Calculated properties

* Li5CaZn5Sn (Cm): PBEsol electronic density of states near the Fermi level (within about 0.4 eV) 0.361 states/eV per atom
* (11-20) In5NAs3Sb surface (R3m, No. 160), d_slab = 6.3 Å: PET-OMAD-S (machine-learned potential) surface energy per unit area 0.41 J m-2
* (11-20) Pb4SnS5 surface (R-3m, No. 166), d_slab = 4.2 Å: HSE06 theoretical smallest direct gap 2.184 eV
* Li2ZnGeSe4 (Pc, No. 7), antimony atom occupying a selenium lattice site (site 3 of 4), 1-in-16 replacement: LDA (remark: doubtful: it includes the strain energy of another functional's geometry) substitutional energy 2.36 eV
* Al3GaNPAs2 (Cm, No. 8): r2SCAN mean shortest distance from Ga to any other atom 2.087 angstrom, mean shortest distance from Al to any other atom 1.938 angstrom
* YNbO4 (P2/c), (010) surface, 10.8 Å film: r2SCAN conduction band minimum below the vacuum level 3.74 eV
* Cs2CdGeS3O (P1, No. 1): HSE06 mean shortest distance from S to any other atom 2.233 angstrom
* BaAu2In (R-3m): r²SCAN+SOC electronic density of states near the Fermi level (within about 0.4 eV) 0.503 states/eV per atom
* CoNi3Al3 (Imm2), (100) surface, 5.3 Å film: r²SCAN+rVV10 E_vac − E_F 4.36 eV
* TiRhPdGa (I-4m2, No. 119), tin atom occupying a gallium lattice site, 1-in-8 replacement: rMS-RPBEl (remark: doubtful: it includes the strain energy of another functional's geometry) substitutional energy 0.73 eV
* hexagonal YGaO3 (P6_3cm, No. 185), cadmium atom occupying a gallium lattice site, 1-in-6 replacement: r2SCAN total spin moment per cell 1 Bohr magnetons, maximum site-projected spin moment 0.190 Bohr magnetons
* NaAl11N12 (P1, No. 1), middle one of the dopant pairs: r2SCAN maximum site-projected spin moment 0.566 Bohr magnetons
* BiNiF6 (R-3), Cd substituting for Ni, 1 in 4: r²SCAN+rVV10 (remark: doubtful: the cells may differ in a second way, such as a distortion that only some of them made, so their differences needn't come from the stated change) substitutional energy -0.17 eV
* RuCo4Si5 (P4/mmm, No. 123): PBEsol mean atomic volume 10.8 Å3/atom
* Y2S2Se (Immm), P substituting for S, 1 in 14: PBEsol substitutional energy 3.27 eV
* (1 0 0) Rb2RuCl5Br surface (I4mm, No. 107), d_slab = 10.6 Å: PBEsol E_vac − E_F 5.80 eV
* TiMo5IrAg (Pmm2, No. 25), gold atom occupying a silver lattice site, 1-in-4 replacement: r2SCAN substitutional energy -1.04 eV
* potassium tetraiodoaurate (KAuI4) (P2_1/c, No. 14): PBEsol formation enthalpy -0.74 eV atom⁻¹
* (1 0 0) alpha-vanadium pentoxide surface, d_slab = 7.1 Å: LDA ionization potential 7.88 eV
* HgZnSe2 (I-42d): PBEsol lattice parameter a 5.907 angstrom, lattice constant c 11.66 angstrom, crystallographic density D_x 6.920 g cm⁻³, average nearest-neighbor distance 2.499 angstrom, mean interatomic distance between zinc and its 4 nearest neighbouring atoms 2.447 angstrom
* (1 0 0) La2Y2Ge2O surface (I4/mmm, No. 139), d_slab = 9.1 Å: HSE06 (remark: doubtful: it includes the strain energy of another functional's geometry) surface energy per unit area 1.03 J m-2
* Y2CS (R-3m, No. 166), phosphorus atom occupying a carbon lattice site, 1-in-7 replacement: HSE06 (remark: doubtful: it includes the strain energy of another functional's geometry) substitutional energy -2.36 eV
* (0 1 0) CuHg2InSe4 surface (Cm, No. 8), d_slab = 10.5 Å: MS0 (remark: doubtful: it includes the strain energy of another functional's geometry) surface energy per unit area 0.19 J m-2
* (1 0 0) In2AlNAs2 surface (I-4m2, No. 119), d_slab = 4.0 Å: r²SCAN+D3(BJ) ionization potential 4.88 eV